aqueous Al-As scission with H₃PO₄ as the etching species (AlCl₂(H₂O)-AsH₂ cluster for AlAs), 3 further explicit waters, etchant at 1 mol/L, a path on which the metal first binds the new group by PBE0-D3(BJ)/SMD//B3LYP-D4 (remark: this method missed its lab check; the change with temperature is unreliable; the metal has fewer neighbors than in many solids, so may react far more easily than its film; the metal may hold too few waters; ωB97M-V's barriers on metals are below measured ones) -> log10 of the per-bond transition state theory rate in s⁻¹ at 80 °C in 1 M etchant 5.3, log10 of the per-bond transition state theory rate in s⁻¹ at 160 °C in 1 M etchant 6.6
monoclinic HfO₂, Feᵢ center, net spin 3 μB at charge +3 and 4 μB at charge +2 by r2SCAN (remark: the spin is unsure; a lower electronic state was found; such energies were too low in their lab check) -> E_em^vert (e⁻ capture, initial q = +3) 1.86 eV, vertical photoionization energy for electron emission from charge state +2 4.27 eV
Zn_2 cluster on the clean ZrN(100) surface, unreacted with the surface by RPBE (remark: the same calculation in r2SCAN+rVV10 missed its lab check; the program warned about an electronic state; the heaped form may be barely stable, or a saddle) -> total energy difference, heaped or upright configuration minus flat-lying configuration 0.28 eV
a 4-atom Pd cluster on bare RuAl(110), lowest flat-lying form by PBEsol -> minimum intra-cluster Pd-Pd bond length 2.81 Å, d_min to surface Al 2.40 Å, Q_Bader of the cluster -2.14 e, net Hirshfeld spin moment of the cluster 0.0 μB, binding energy of the cluster to the surface, relative to the free cluster in the same frozen geometry (positive if bound) 12.16 eV
pristine (0001) facet of β-phase Si₃N₄, surface N atom (bonded to 2 Si, and to C of the adsorbate; 0.3 Å below the adsorbate-free surface's top heavy atom) beside reacted dicobalt hexacarbonyl tert-butylacetylene (split into C12H9Co2O6 (on N and Si) and H (on N)), coverage 0.67 per nm² by r²SCAN+rVV10 (remark: the surface is metastable, as it has a lower form; other products may be lower) -> smallest bond length d(N–Si) 1.72 Å, longest N–Si bond length 1.75 Å, r(N_surf–C_ads) 1.43 Å
zinc-blende BN, B(N) center, charge +1, spin 1/2, about Cs symmetry by r²SCAN on HSE06 geometries (remark: the ground state is unsure) -> total spin population on the B atoms 0.70 electrons, total spin population on the N atoms 0.30 electrons
initially bare Al(111), then modified (added F: 21.8 per nm²), recoil ejection of F from the surface, kick along the outward normal to the F atom, which has 2 F-Al bonds to the surface and is outermost, 0.83 nm² cell at 0 K by RPBE on r²SCAN geometries (remark: the same calculation in r2SCAN missed its lab check on differences between elements' cohesive energies) -> energy cost of removing a neutral fluorine atom with all atomic positions fixed 7.31 eV
clean W(110), C atom (bonded to 2 H and 2 C; one of 2 alike) of intact adsorbed trimethyl(pyrrolidino)silane, coverage 0.88 per nm² by r²SCAN+rVV10 -> r(C-H) 1.09 Å, C-C bond distance 1.52 Å, height above the topmost non-hydrogen atom of the adsorbate-free surface 3.9 Å
4H-SiC, Fᵢ–Mg(Si) center, 4H polytype, charge +1, spin 1, on the quasi-cubic site of Si, about Cs symmetry, nucleus: C with 4 Si at 1.88 to 1.90 Å, 2.82 Å from the atom with the most spin, mean of 2 alike by HSE06 -> A_iso(¹³C) 6.67 MHz, dipolar ¹³C hyperfine coupling constant T (A∥ = a_iso + 2T) 3.42 MHz, Voronoi spin population of the atom 0.059 electrons, local s-channel spin population (PAW-sphere projection) 0.003 electrons, p-projected spin magnetization within the atom's PAW sphere 0.035 electrons
wurtzite AlN, Li(Al)–B(Al) center, charge 0, spin 1, about C1 symmetry, nucleus: Li with 4 N at 1.89 to 2.33 Å, part of the defect, 2.33 Å from the atom with the most spin by r²SCAN on HSE06 geometries -> a_iso(⁷Li) -7.89 MHz, axial component b of the ⁷Li hyperfine tensor (A∥ = A_iso + 2b) -1.20 MHz, ⁷Li quadrupolar coupling constant C_Q 0.41 MHz, Voronoi spin population of the atom 0.054 electrons
cubic TiC in Fm3̄m, Be diffusing by the vacancy mechanism, on C's site, paired with a vacancy of C by PBEsol on r²SCAN geometries (remark: the same calculation in r2SCAN missed its lab check) -> Q at fixed vacancy concentration 2.01 eV
HfZrO4 in Pc, W on Hf's site next to Y on Zr's site, polar orthorhombic phase, Hf and Zr in alternate (001) planes, charge +1, atom: O with 1 W at 1.90 Å, 1 Y at 2.22 Å and 1 Zr at 2.23 Å, 1.9 Å from the defect by r²SCAN ΔSCF (remark: such values missed their lab check) -> O 1s XPS chemical shift vs. the equivalent site in the defect-free crystal 0.62 eV, O 1s XPS chemical shift vs. the mean of all oxygen sites in the defect-free crystal 0.40 eV, initial-state term of ΔE_B(O 1s) (defective minus perfect crystal, same site) 0.78 eV, final-state relaxation contribution to the O 1s BE shift from the perfect-lattice value at the same site -0.16 eV
CH₃O on EtCp-precovered Ir(211) (1.6 EtCp/nm²), 1.82 nm² cell by optB88-vdW//rev-vdW-DF2 (remark: the same calculation in rev-vdW-DF2 missed its lab check on clean surfaces) -> reaction energy to form it from the gases CH₄, H₂O and H₂ 0.25 eV
zinc-blende SiGe, Oᵢ–V(Ge) center, an ordered alloy, net spin 0 μB at charge 0 and 1 μB at charge -1, in a metastable form at charge -1 by HSE06 (remark: such values missed their lab check) -> full width at half maximum of the emission band at 0 K for electron capture at charge 0 0.11 eV, PL band width W(0 K) for hole capture by the -1 state 0.10 eV
cubic InAs in F4̄3m, in shear on (110) along [1-10], other stresses relaxed by PBEsol (remark: not checked against measurements; another distortion may set in much earlier) -> critical engineering shear strain at the stress peak 31.5 %
cubic CdTe (100) surface in F4̄3m, 19.7 Å slab, relaxed in the 1×1 cell, cut between atomic planes 1.64 Å apart, with Te outermost on one side and Cd on the other, on the side cut with Te outermost, for the outermost Te atom by r2SCAN (remark: the clean faces are a reconstruction, which may need heat to form; may depend on the slab's thickness) -> outward displacement from the ideal bulk position 0.03 Å, in-plane displacement from the bulk position 0.00 Å, q_Bader -0.31 e, nearest Te–Cd separation 2.813 Å, on-site magnetic moment m 0.43 μB
hydroxylated monoclinic ZrO₂(001) surface (7.5 bridging OH/nm²), C atom (in C6H18N3Zr; bonded to 3 H and N; one of 6 alike) of the adsorbed product of the step O-H* + Zr(NMe2)4 → O-Zr(NMe2)3* + HNMe2, coverage 0.93 per nm² by HSE06 ΔSCF on r²SCAN+rVV10 geometries (remark: not checked against measurements; the product may have lower forms) -> C 1s core-level binding-energy shift relative to C bonded to 3 H and N in gaseous Zr(NMe2)4, averaged over 8 such atoms -0.44 eV
gaseous SbH2(NEt2), name: (diethylamido)dihydridoantimony by binary-encounter-Bethe (BEB) theory on Hartree-Fock orbitals with an ωB97M-V threshold (remark: this method missed its lab check) -> peak electron-impact total ionization cross section (TICS) 18.3 Å²
amorphous InGaZnO4 with 6.9 OH per nm², band of the antisymmetric C-H stretch of CH3 bonded to Si (6 modes per cell) at the reacting site after the step O-H* + SiMe3(NMe2) → O-SiMe3* + HNMe2, 1.2 nm² cell by r²SCAN+rVV10 (remark: such values missed their lab check in r2SCAN+rVV10; one small patch, and a learned potential made the glass; the product may have lower forms) -> lower end of the band's harmonic frequency range 3061 1/cm, position of the band's highest-lying mode in the harmonic approximation 3099 1/cm
atomic hydrogen adsorbed on the Al-terminated (110) surface of Al₃Ti with 15.0 preadsorbed fluorine atoms per nm², 1.4 nm² cell by optB88-vdW//rev-vdW-DF2 (remark: the same calculation in rev-vdW-DF2 missed its lab check on clean surfaces; the surface itself rearranges; the layer has a lower arrangement that the search missed; may include a further rebuilding of the surface) -> energy of formation from H₂(g) -0.46 eV, change in adsorption energy relative to the clean surface (positive = weaker binding) -0.33 eV
O3 adsorbed on α-cristobalite SiO2(101) with 4.9 OCH3 per nm², coverage 0.61 per nm², reacted: split into CH2O (with CH2 from the surface, unbound) and O2 (unbound), 1 O-O bond opened by r²SCAN+rVV10 (remark: not checked against measurements; other products may be lower) -> E_ads for reactive adsorption from the gas phase (negative if exothermic) -3.53 eV
Hf0.5Zr0.5O2/SiO2 on Si(001), Si atom (bonded to 3 Si at 2.39 to 2.44 Å; 0.0 Å from the defect's centre; 0.2 Å into the Si from the Si/SiO2 interface at the channel's upper face) at a Si dangling bond (backed by three Si) (charge -1; 0.2 Å into the Si from the Si/SiO2 interface at the channel's upper face) in a stack by PBEsol ΔSCF on HSE06 geometries (remark: atoms' shifts narrowly missed their lab check; one small model of the interface; the frozen core made Si's shifts 12% too large in test molecules) -> Si 2p core-level binding-energy shift ΔE_B from the average peak position inside the pristine silicon -1.05 eV, ΔE_init(Si 2p) relative to the mean binding energy inside the defect-free Si -1.00 eV, final-state relaxation part of the Si 2p chemical shift vs. the average line inside defect-free silicon -0.05 eV
O vacancy near the interface of a SiO₂ layer on the polar faces of Al₀.₂₅Ga₀.₇₅N, 4.4 Å into the amorphous SiO2 from interface 1, the metal face, (0001), of Al0.25Ga0.75N against SiO2, at a site bonded to 2 Si by HSE06 (remark: one site in one model; shallow levels aren't counted; includes a wider rearrangement of the stack) -> stable charge state at the VBM of Al₀.₂₅Ga₀.₇₅N 2 e, stable charge state for the Fermi level at the Al₀.₂₅Ga₀.₇₅N conduction band minimum 0.00 e
the gas-phase dissociative electron attachment e⁻ + SbCl3(NMe3) → SbCl2(NMe3) + Cl⁻ by CCSD(T)//ωB97X-D3(BJ) (remark: not checked against measurements) -> thermodynamic threshold energy at 0 K -0.02 eV